Relaxed structures from a DFT study of the reaction F* + SiF3* → SiF4 (ligand's removal by a reducing agent's fragment; following SiF4 → SiF3* + F*; the grafted Si is bonded to one Co of the surface) on bare Co(0001)

They can include metastable forms and reference structures, such as a clean host or a free molecule. Learned potentials proposed many of the starting structures, and made any amorphous part.

A slab (Co64F4Si, net moment 115 μB), relaxed in r2SCAN+rVV10 with the first 32 atoms held:
69
Lattice="9.8533 0 0 -4.9267 8.5332 0 0 0 22.5" pbc="T T F"
Co 0 1.422 6
Co 2.463 1.422 6
Co 4.927 1.422 6
Co 7.39 1.422 6
Co -1.232 3.555 6
Co 1.232 3.555 6
Co 3.695 3.555 6
Co 6.158 3.555 6
Co -2.463 5.689 6
Co 0 5.689 6
Co 2.463 5.689 6
Co 4.927 5.689 6
Co -3.695 7.822 6
Co -1.232 7.822 6
Co 1.232 7.822 6
Co 3.695 7.822 6
Co 1.232 0.711 8.001
Co 3.695 0.711 8.001
Co 6.158 0.711 8.001
Co 8.622 0.711 8.001
Co 0 2.844 8.001
Co 2.463 2.844 8.001
Co 4.927 2.844 8.001
Co 7.39 2.844 8.001
Co -1.232 4.978 8.001
Co 1.232 4.978 8.001
Co 3.695 4.978 8.001
Co 6.158 4.978 8.001
Co -2.463 7.111 8.001
Co 0 7.111 8.001
Co 2.463 7.111 8.001
Co 4.927 7.111 8.001
Co -0.007 1.423 10.045
Co 7.386 1.427 10.046
Co 3.693 3.559 10.044
Co -0.006 5.698 10.048
Co 2.459 5.696 10.048
Co 1.229 7.827 10.048
Co 2.47 1.417 10.065
Co 4.917 1.418 10.061
Co -1.241 3.557 10.051
Co 1.226 3.558 10.06
Co 6.155 3.566 10.057
Co -2.471 5.692 10.099
Co 4.925 5.692 10.104
Co -3.703 7.82 10.099
Co -1.246 7.828 10.069
Co 3.697 7.819 10.06
Co 3.685 0.712 12.038
Co 6.159 0.711 11.987
Co 8.604 0.707 11.975
Co 1.218 0.76 11.962
Co -0.013 2.841 11.977
Co 7.375 2.841 11.982
Co 2.459 2.853 11.971
Co 4.938 2.857 11.971
Co -1.194 4.954 11.967
Co 1.227 4.984 11.973
Co 3.649 4.957 11.967
Co -0.001 7.112 11.97
Co 2.466 7.124 11.984
Co 6.153 4.968 12.081
Co -2.461 7.106 12.064
Co 4.912 7.121 12.08
F -3.697 6.41 13.521
Si 5.563 0.55 14.136
F 3.977 0.773 14.423
F 0.916 7.684 14.853
F 6.249 1.625 15.085

A slab (Co64F4Si, net moment 115 μB), relaxed in r2SCAN+rVV10 with the first 32 atoms held:
69
Lattice="9.8533 0 0 -4.9267 8.5332 0 0 0 22.5" pbc="T T F"
Co 0 1.422 6
Co 2.463 1.422 6
Co 4.927 1.422 6
Co 7.39 1.422 6
Co -1.232 3.555 6
Co 1.232 3.555 6
Co 3.695 3.555 6
Co 6.158 3.555 6
Co -2.463 5.689 6
Co 0 5.689 6
Co 2.463 5.689 6
Co 4.927 5.689 6
Co -3.695 7.822 6
Co -1.232 7.822 6
Co 1.232 7.822 6
Co 3.695 7.822 6
Co 1.232 0.711 8.001
Co 3.695 0.711 8.001
Co 6.158 0.711 8.001
Co 8.622 0.711 8.001
Co 0 2.844 8.001
Co 2.463 2.844 8.001
Co 4.927 2.844 8.001
Co 7.39 2.844 8.001
Co -1.232 4.978 8.001
Co 1.232 4.978 8.001
Co 3.695 4.978 8.001
Co 6.158 4.978 8.001
Co -2.463 7.111 8.001
Co 0 7.111 8.001
Co 2.463 7.111 8.001
Co 4.927 7.111 8.001
Co -0.009 1.421 10.042
Co 2.461 1.42 10.048
Co 3.693 3.554 10.044
Co 6.152 3.567 10.05
Co 2.456 5.694 10.047
Co -1.246 7.823 10.042
Co 1.23 7.828 10.048
Co 4.925 1.419 10.061
Co 7.383 1.421 10.051
Co -1.24 3.567 10.067
Co 1.228 3.556 10.063
Co -2.462 5.689 10.125
Co -0.015 5.688 10.056
Co 4.926 5.691 10.098
Co -3.701 7.818 10.103
Co 3.695 7.813 10.06
Co 3.695 0.691 11.983
Co 6.147 0.699 11.989
Co 8.616 0.7 11.971
Co 1.227 0.758 11.965
Co -0.005 2.831 11.971
Co 2.468 2.838 11.976
Co 4.928 2.847 11.968
Co 7.371 2.841 11.965
Co -1.194 4.946 12.043
Co 1.239 4.985 11.977
Co 3.651 4.954 11.956
Co -0.009 7.11 11.981
Co 2.455 7.119 11.98
Co 6.138 4.964 12.069
Co -2.458 7.133 12.079
Co 4.919 7.118 12.085
F 6.16 6.384 13.518
Si -0.204 6.548 14.133
F -1.123 5.225 14.386
F 1.153 6.159 14.876
F -0.87 7.635 15.081

A slab (Co64F4Si, net moment 115 μB), relaxed in r2SCAN+rVV10 with the first 32 atoms held:
69
Lattice="9.8533 0 0 -4.9267 8.5332 0 0 0 22.5" pbc="T T F"
Co 0 1.422 6
Co 2.463 1.422 6
Co 4.927 1.422 6
Co 7.39 1.422 6
Co -1.232 3.555 6
Co 1.232 3.555 6
Co 3.695 3.555 6
Co 6.158 3.555 6
Co -2.463 5.689 6
Co 0 5.689 6
Co 2.463 5.689 6
Co 4.927 5.689 6
Co -3.695 7.822 6
Co -1.232 7.822 6
Co 1.232 7.822 6
Co 3.695 7.822 6
Co 1.232 0.711 8.001
Co 3.695 0.711 8.001
Co 6.158 0.711 8.001
Co 8.622 0.711 8.001
Co 0 2.844 8.001
Co 2.463 2.844 8.001
Co 4.927 2.844 8.001
Co 7.39 2.844 8.001
Co -1.232 4.978 8.001
Co 1.232 4.978 8.001
Co 3.695 4.978 8.001
Co 6.158 4.978 8.001
Co -2.463 7.111 8.001
Co 0 7.111 8.001
Co 2.463 7.111 8.001
Co 4.927 7.111 8.001
Co -0.006 1.423 10.045
Co 2.458 1.425 10.041
Co -1.237 3.558 10.042
Co 3.692 3.554 10.047
Co 2.46 5.694 10.04
Co 3.702 7.819 10.048
Co 4.928 1.421 10.058
Co 7.376 1.419 10.066
Co 1.229 3.558 10.065
Co 6.151 3.572 10.052
Co -2.472 5.693 10.104
Co -0.004 5.7 10.055
Co 4.924 5.695 10.103
Co -3.696 7.822 10.11
Co -1.242 7.815 10.051
Co 1.222 7.835 10.072
Co 3.683 0.698 11.986
Co 6.161 0.728 12.028
Co 8.626 0.702 11.965
Co 1.238 0.763 11.973
Co -0.005 2.841 11.976
Co 2.469 2.829 11.984
Co 4.918 2.855 11.972
Co 7.382 2.862 11.963
Co -1.199 4.95 11.963
Co 1.232 4.98 11.973
Co 3.65 4.954 11.961
Co -0.022 7.102 11.997
Co 2.472 7.111 11.959
Co 6.158 4.971 12.081
Co -2.471 7.132 12.099
Co 4.911 7.118 12.078
F 6.141 6.394 13.533
Si 4.355 0.341 14.101
F 5.815 0.932 14.482
F -0.43 7.344 14.585
F 3.398 0.999 15.179

A slab (Co64F4Si, net moment 115.1 μB), relaxed in r2SCAN+rVV10 with the first 32 atoms held:
69
Lattice="9.8533 0 0 -4.9267 8.5332 0 0 0 22.5" pbc="T T F"
Co 0 1.422 6
Co 2.463 1.422 6
Co 4.927 1.422 6
Co 7.39 1.422 6
Co -1.232 3.556 6
Co 1.232 3.556 6
Co 3.695 3.556 6
Co 6.158 3.556 6
Co -2.463 5.689 6
Co 0 5.689 6
Co 2.463 5.689 6
Co 4.927 5.689 6
Co -3.695 7.822 6
Co -1.232 7.822 6
Co 1.232 7.822 6
Co 3.695 7.822 6
Co 1.232 0.711 8.001
Co 3.695 0.711 8.001
Co 6.158 0.711 8.001
Co 8.622 0.711 8.001
Co 0 2.844 8.001
Co 2.463 2.844 8.001
Co 4.927 2.844 8.001
Co 7.39 2.844 8.001
Co -1.232 4.978 8.001
Co 1.232 4.978 8.001
Co 3.695 4.978 8.001
Co 6.158 4.978 8.001
Co -2.463 7.111 8.001
Co 0 7.111 8.001
Co 2.463 7.111 8.001
Co 4.927 7.111 8.001
Co -1.236 3.558 10.049
Co 6.153 3.56 10.047
Co 2.458 5.687 10.047
Co 3.693 7.825 10.044
Co -0.006 1.424 10.052
Co 2.466 1.418 10.066
Co 4.924 1.414 10.091
Co 7.377 1.419 10.068
Co 1.224 3.56 10.057
Co 3.689 3.561 10.051
Co -2.465 5.701 10.069
Co -0.006 5.704 10.074
Co 4.918 5.693 10.062
Co -3.692 7.821 10.074
Co -1.239 7.825 10.089
Co 1.215 7.837 10.085
Co 1.199 0.734 11.969
Co 6.183 0.737 12.047
Co 8.624 0.702 11.974
Co 3.68 0.762 12.045
Co 0.001 2.85 11.98
Co 2.459 2.851 11.971
Co 4.918 2.861 11.968
Co 7.382 2.859 11.969
Co -1.235 4.944 11.968
Co 1.239 4.978 11.985
Co 3.682 4.991 11.984
Co 6.15 4.979 11.969
Co 2.469 7.104 11.982
Co 4.912 7.11 11.989
Co -2.512 7.086 12.05
Co 0.047 7.067 12.061
F -1.241 7.828 13.436
Si 2.259 7.64 14.139
F 6.319 0.462 14.396
F 3.609 7.941 14.931
F 1.508 6.563 15.036
